Computed values

PBEsol gives CuPtW6 [No. 200] a density of 18.73 g/cm³, a mean distance to the nearest neighbour of 2.529 Å, a lattice constant a of 4.943 Å and a mean distance from the Cu site to its 12 nearest neighbours of 2.758 Å.